Calculated properties

TPSS run on omega-phase Ti, +1% uniaxial deformation along [0001] finished: average vF = 2.254 10⁵ m/s, strain energy = 0.896 meV/atom, applied uniaxial stress (σ > 0 for tension) = 2.418 GPa
hybrid DFT (HSE06) run on TiCuInCl6 (P312, No. 149), +1.5% biaxial strain parallel to (0001) finished: computed bandgap = 1.4 eV